[hybrid DFT (HSE06)] ordered Hf0.5Zr0.5O2 in P21, Zn dopant on a Hf site (Zn_{Hf}), an ordered alloy, with the pure elements as reservoirs (remark: a hybrid suits this metal reservoir poorly; not checked against measurements): formation energy with Fermi level at valence band top (charge +2) = 7.87 eV
[RPBE//rev-vdW-DF2] the reaction RhCl(CO)2* → Rh(CO)2* + Cl* on Rh(100) (remark: this method puts whole depositions too far uphill): reaction energy (each species adsorbed separately) = -0.42 eV
[HSE06-D3(BJ)//r²SCAN+rVV10] periodic bulk crystal of AlF3 in R-3c, etch reaction AlF3(s) + 3 Hdmae(g) → Al(dmae)3(g) + 3 HF(g) (dmae = 2-dimethylaminoethoxide) (remark: only r2SCAN+rVV10 has a lab check's verdict): overall reaction energy per atom removed = 2.94 eV
[r²SCAN with half a core hole] amorphous oxide with a metal composition of In:Ga:Zn = 1:3:2, O atom (neighbours Ga at 1.82 Å (which has 4 O), Zn at 1.90 Å (4 O), In at 2.18 Å (5 O); 3.05 Å from the defect) at an O vacancy (charge 0; the missing O was bonded to 2 Ga and 1 Zn; nearest metals Ga at 1.7 Å, Ga at 1.7 Å, Zn at 2.8 Å, Ga at 3.2 Å and Ga at 3.3 Å), 1 eV broadening, energy scale calibrated to ZnO's measured peak (remark: such values missed their lab check; a learned potential made the glass): onset of the O K-edge absorption (where the cross-section reaches 0.25 Mb) = 531.94 eV, centroid of the O K-edge absorption (over 528 to 548 eV) = 538.80 eV, peak energy of the O K-edge absorption (1st of 2 peaks) = 533.3 eV, peak energy of the O K-edge absorption (2nd of 2 peaks) = 537.7 eV
[r²SCAN+rVV10] Sr,Nb co-doped antipolar orthorhombic Pbca Hf0.5Zr0.5O2 with 6.25% Sr and 12.5% Nb on the cation sites, stress-free, one quasi-random Hf13Zr13Nb4Sr2O64 cell: effective coordination number of Sr = 6.8, mean bond length of Sr = 2.392 Å, effective coordination number of O = 3.3, mean bond length of O = 2.126 Å
[HSE06 ΔSCF on r²SCAN+rVV10 geometries] fluorinated wurtzite ZnO(10-10) (F coverage 11.9 nm⁻²), Cl atom (in AlCl2; bonded to Al; Cl-Al 2.08 Å) of reacted AlCl3 (split into AlCl2 (on F and O) and Cl (on Zn)), coverage 0.75 per nm² (remark: not checked against measurements; the surface is metastable, as it has a lower form; other products may be lower): core-level Cl 2p3/2 binding-energy shift (relative to Cl bonded to Al in gaseous AlCl3) = -1.20 eV
[TASK] H_i near the SiO2/Si0.75Ge0.25(110) interface, Si0.75Ge0.25 coherently strained to Si, 0.2 Å into the Si0.75Ge0.25 from interface 1, bonded to 1 Si at charge +1, bonded to 1 Si at charge -1 (remark: one site in one model; one charge is only metastable; its rebonding leaves an atom further out short of a bond; the same calculation in HSE06 missed its lab check): transition level above valence band of Si0.75Ge0.25 (+1/0) = 0.83 eV
[harmonic transition-state theory on optB88-vdW//rev-vdW-DF2] Langmuir–Hinshelwood step Al(CH3)3* + RuF5* → Al(CH3)3F* + RuF4* on Ru(0001) (remark: the same calculation in rev-vdW-DF2 missed its lab check on barriers; a lower path, on which other bonds change too, may exist; the barrier may be far too high, as the top wasn't joined to the reactant; no saddle, as the path falls straight to the products; further bonds break past the saddle): log10 of the forward rate constant in s⁻¹ (200 °C, per site at unit coverages) = 8.7, log10 of the forward rate constant in s⁻¹ (300 °C, per site at unit coverages) = 9.4, log10 of the forward rate constant in s⁻¹ (400 °C, per site at unit coverages) = 9.9
[DFT (r2SCAN)] Ti in P63/mmc, Ti vacancy at the (10-10) unstable stacking fault along the 1/3[-12-10] slip path (remark: not checked against measurements; the defect leaves one of the sites that were tried; this method probably overstates the magnetism): segregation energy (on the site nearest the fault plane, negative if bound) = -0.737 eV
[r²SCAN-D4//ωB97X-D3(BJ)] gas-phase dissociative ionization e⁻ + Co(CO)2(NO)(PMe3) → Co(CO)2(NO) + PMe3⁺ + 2 e⁻ (remark: not checked against measurements): thermochemical threshold energy at 0 K = 9.72 eV
[RPBE//rev-vdW-DF2] decomposition of NH3* into NH2* and H* over Ir(211) with MeCp preadsorbed at 1.6 × 10¹⁴ cm⁻², 1.82 nm² cell (remark: any barrier to entering the layer is left out): energy of the transition state relative to the gas-phase reactant = 0.33 eV
[PBEsol on HSE06 geometries] rutile (TiO2), Co dopant on a Ti site (Co_{Ti}), charge -1, spin 2, about D2h symmetry, nucleus: Co with 6 O at 1.97 to 2.01 Å, part of the defect and with the most spin (remark: not checked against measurements; the ground state is unsure): quadrupole coupling eQVzz/h of ⁵⁹Co = 177 MHz
[r²SCAN+rVV10] bare (111)-oriented nickel surface, C atom (in C2H5Zn; bonded to 2 H, C and Zn) of the adsorbed product of the step ZnEt2 → ZnEt* + Et*, coverage 1.20 per nm² (remark: the product may have lower forms): bond length C-H = 1.09 Å, bond length C-C = 1.53 Å, bond length C-Zn = 1.96 Å, height above the adsorbate-free surface's top heavy atom = 3.9 Å
[HISS] β-Ga2O3 in C2/m, Na dopant on a Ga site (Na_{Ga}), on the Ga site with 6 O neighbours at a mean 2.00 Å, net spin 1 μB at charge -1 and 0 μB at charge -2 (remark: such values missed their lab check): relaxation energy (charge -1, from the geometry of charge -2) = 1.35 eV, Huang Rhys factor (charge -1, from the geometry of charge -2) = 36, effective phonon energy (charge -1, along the -1/-2 configuration coordinate) = 32 meV, relaxation energy (charge -2, from the geometry of charge -1) = 1.48 eV, Huang Rhys factor (charge -2, from the geometry of charge -1) = 35, effective phonon energy (charge -2, along the -1/-2 configuration coordinate) = 38 meV
[DFT (r2SCAN)] Ta in Im-3m, bound vacancy–bromine pair, Br next to 11 Ta (remark: rough, from a coarse k-mesh): relaxation volume = 2.7 Å³
[G0W0@ωB97X-D3(BJ)//ωB97X-D3(BJ)] gaseous Al(allyl)3, name: tris(allyl)aluminium (remark: not checked against measurements): binding energy of occupied level 8 (counted from the highest, with levels of like energy grouped) = 14.0 eV, binding energy of occupied level 9 (counted from the highest, with levels of like energy grouped) = 14.4 eV, binding energy of occupied level 10 (counted from the highest, with levels of like energy grouped) = 14.9 eV, binding energy of occupied level 11 (counted from the highest, with levels of like energy grouped) = 15.7 eV, binding energy of occupied level 12 (counted from the highest, with levels of like energy grouped) = 16.5 eV, binding energy of occupied level 13 (counted from the highest, with levels of like energy grouped) = 18.3 eV
[RPBE] single chromium atom on the (111) face of platinum (remark: the same calculation in r2SCAN+rVV10 missed its lab check on barriers): hopping diffusion barrier in the easiest direction = 0.133 eV
[DFT (r2SCAN)] CuAlP2S6 (monolayer, CuInP2S6-type), in a form with the mobile ion in the middle plane, moved towards the other metal, on the polar form's lattice (remark: not checked against measurements): energy relative to the polar form = 213.93 meV per 10-atom cell
[DD-r²SCAN] monoclinic HfO2 in P21/c, Lu on Hf's site next to a vacancy of O, in its lowest form at each charge (remark: not checked against measurements): relaxation volume (charge +1, Fermi level at the valence band top) = 3.3 Å³, relaxation volume (charge +1, Fermi level at the conduction band bottom) = 4.6 Å³, slope of the formation energy with tensile biaxial strain in the (001) plane (charge +1, Fermi level at the valence band top) = -41 meV/%, slope of the formation energy with tensile strain under uniaxial stress along [100] (charge +1, Fermi level at the valence band top) = 2 meV/%
[DFT (r2SCAN)] amorphous Ga-Zn oxide (Ga:Zn = 1:5), Zn atom (bonded to 4 O at 1.92 to 2.07 Å) (the lower in coupling of 2 such), defect-free, quenched sample 5 (remark: such values missed their lab check; a learned potential made the glass): quadrupole coupling C_Q of ⁶⁷Zn = 17.0 MHz, field-gradient asymmetry η = 0.25
[DD-RSH-CAM] luzonite-type Ga0.75Al0.25As, K dopant on a Ga site (K_{Ga}), an ordered alloy: highest stable charge = 1 e, lowest stable charge = -2 e
[DFT (r2SCAN)] amorphous In-Ga-Zn oxide (In:Ga:Zn = 10:1:1), O atom (bonded to 4 In at 2.10 to 2.28 Å), defect-free, quenched sample 6 (remark: such values missed their lab check; a learned potential made the glass): quadrupole coupling C_Q of ¹⁷O = -1.70 MHz, field-gradient asymmetry η = 0.84
[harmonic transition-state theory on RPBE//rev-vdW-DF2] reaction Co(acac)2* → Co(CH3C(O)CHC(CH2)O)(acac)* + H* on Co/Si-terminated CoSi(100) precovered with 5.1 CH3 per nm², 1.56 nm² cell, acac: acetylacetonate (remark: any barrier to entering the layer is left out; may be too fast, as any rise to the separated fragments isn't counted): log10 of the reaction probability per collision from the gas (300 °C, if the layer doesn't block it) = -37.0
[r²SCAN on r²SCAN+rVV10 geometries] hydroxylated cubic bixbyite In2O3(111) (3.4 bridging OH/nm²), O atom (in C2H6InO3; bonded to 2 O) of the adsorbed product of the step O-InMe2* + O3 → O-InMe(CH2-OOOH)* (earlier: InMe3 binds at O-H and loses Me as CH4), coverage 0.56 per nm² (remark: the product may have lower forms): Bader charge of O (ground state) = -0.16 e
[r²SCAN+rVV10] clean (100) surface of germanium with p(2×2) ordering of buckled dimers, surface Ge atom (bonded to 3 Ge, and to In of the adsorbate; 0.2 Å below the adsorbate-free surface's top heavy atom; one of 2 alike) beside the adsorbed product of the step InMe3 → InMe2* + Me*, coverage 0.78 per nm² (remark: the product may have lower forms): shortest bond length Ge-Ge = 2.47 Å, longest bond length Ge-Ge = 2.51 Å, bond length Ge-In (to the adsorbate) = 2.74 Å
[r²SCAN+rVV10//rev-vdW-DF2] the reaction SiHCl3* → SiCl3* + H* on Ru/Si-terminated CsCl-type RuSi(110) precovered with 16.5 Ru per nm², 0.97 nm² cell (remark: the same calculation in rev-vdW-DF2 missed its lab check on clean surfaces' barriers; the program warned about an electronic state; an adsorbed state may be short-lived; it may split as it lands; the saddle is mainly another motion than the bond's breaking): activation barrier from the adsorbed reactant = 0.13 eV
[PBE0-D3(BJ) on r²SCAN+rVV10 geometries] a-SiO2 after densification, reaction Si-O + HCl → Si-Cl + H-O of one molecule with one Si-O bond, at one 1.63 Å bond picked as typical, with the attacked Si bonded to 4 O, and the leaving O to 2 Si at an angle of 124° to the bond (remark: barely checked against measurements; the glass is a bond-switching model; probably about 0.2 eV too low, to judge by coupled cluster on molecules; the attacked bond doesn't fully break): transition-state energy (relative to the free gas and the empty glass) = 2.33 eV, activation barrier (from the molecule's lowest state beside the bond) = 0.94 eV
[RPBE//rev-vdW-DF2] reaction AlH(CH3)2* → AlH(CH3)* + CH3* on Al-terminated RuAl(100) precovered with 2.5 (EtCp) per nm², 1.61 nm² cell (remark: the layer rearranges into a higher form than its reference, and a lower one may exist; the barrier may be too high, as the path starts above the reactants' lowest state; the search may have missed a lower arrangement of the layer; the barrier may be too low, as DFT didn't follow the whole path): reverse activation barrier from the separately adsorbed products = 1.26 eV
[r²SCAN on HSE06 geometries] AlN, S dopant on a N site neighboring a Zr dopant on an Al site (S_{N}–Zr_{Al}), charge -1, spin 1/2, about C1 symmetry, nucleus: S with 3 Al at 2.18 to 2.19 Å and 1 Zr at 2.42 Å, part of the defect, 2.42 Å from the atom with the most spin (remark: the ground state is unsure): quadrupole coupling eQVzz/h of ³³S = 3.72 MHz, net spin on the atom (in its Voronoi cell) = 0.062 electrons
[r²SCAN on r²SCAN+rVV10 geometries] amorphous Sc2O3, one triplet O2 molecule, at one cell's bottleneck, in a ring of 4 Sc and 4 O atoms, centred 1.84 Å from the nearest atom of the undisturbed glass, closest contact O to O 2.08 Å (remark: not checked against measurements; a learned potential made the glass; bonds of the glass change; the search can miss sites where the gas takes an electron or reacts; for the intact gas, which may also react with the glass; the gas is partly an ion, which semilocal DFT favours; some of the gas's spin passes to the glass; a lower path may be missing): barrier to permeation (highest point of the easiest path through the glass, relative to the free gas) = 4.49 eV, barrier to diffusion (highest point of the easiest path through the glass, relative to the lowest site) = 2.78 eV
[harmonic transition-state theory on rev-vdW-DF2] HCOOH* → HCOO* + H* step on Mo(110) with a PhCH3 precoverage of 1.1 nm⁻², 1.75 nm² cell (remark: this method missed its lab check on clean surfaces' barriers): log10 of the forward rate constant in s⁻¹ (200 °C) = 9.1, log10 of the forward rate constant in s⁻¹ (300 °C) = 9.9, log10 of the forward rate constant in s⁻¹ (400 °C) = 10.4, log10 of the backward rate constant in s⁻¹ (300 °C, per site at unit coverages) = -1.8
[RPBE//r²SCAN+rVV10] Co(0001) with an adatom, reaction Co(HCOO)* + HCOOH(g) → Co(HCOO)2* + 0.5 H2(g) at the added Co atom (originally bonded to 3 Co), 1.31 nm² cell (remark: not checked against measurements; a state may be metastable): reaction energy of the ligand's uptake = -0.14 eV